Calculated properties

compound & space group & functional & result \\
\hline
BaSrGa2Ge2 & P63/mmc & r²SCAN & orbital-resolved DOS at E$_{F}$ for Ba 5d (eV⁻¹ per Ba atom) 0.89; orbital-resolved DOS at E$_{F}$ for Sr 4d (eV⁻¹ per Sr atom) 0.55; orbital-resolved DOS at E$_{F}$ for Ga 4s (eV⁻¹ per Ga atom) 0.034; orbital-resolved DOS at E$_{F}$ for Ga 4p (eV⁻¹ per Ga atom) 0.33; orbital-resolved DOS at E$_{F}$ for Ge 4s (eV⁻¹ per Ge atom) 0.018; orbital-resolved DOS at E$_{F}$ for Ge 4p (eV⁻¹ per Ge atom) 0.23 \\
C10H6Cl4CuI2N2 & C2/m & r2SCAN+rVV10 & NN Cu–Cl separation 2.30 Å \\
fresnoite-type O$_{8}$Rb$_{2}$V$_{3}$ & - & r2SCAN+U & fully spin-polarised energy range at the top of the valence band 2.03 eV; conduction band edge splitting ΔE$_{c}$ between spin channels 0.04 eV \\
In$_{2}$Mg$_{2}$Zn & Amm2, #38 & r²SCAN & V$_{zz}$(Zn) 3.95 ×10²¹ V/m²; η$_{Q}$(Zn) 0.69; abs(C$_{Q}$) for Zn 11.6 MHz; highest Zn NQR frequency 3.25 MHz \\
Al$_{7}$Cu$_{2}$Y$_{3}$ & R$\bar{3}$m, #166 & r²SCAN & ratio of absorption cross-section to particle volume for a small sphere suspended in water at wavelengths of 400 to 700 nm 11 μm²/μm³; ratio of absorption cross-section to particle volume for a small sphere suspended in water at wavelengths of 700 to 1350 nm 4.0 μm²/μm³ \\
CFeSc & Cmmm, #65 & r²SCAN & N(E$_{F}$) 0.46 per eV per atom \\
Na3Ce2ThS6 & C2/m & r²SCAN & formation energy from the elements -2.02 eV atom⁻¹ \\
F$_{8}$MgTl$_{2}$ & C2/m, #12 & r²SCAN & E_above_hull 16 meV/atom; E$_{coh}$ 3.66 eV atom⁻¹; density 6.77 g/cm^3; formation enthalpy with spin-orbit coupling -2.463 eV atom⁻¹ \\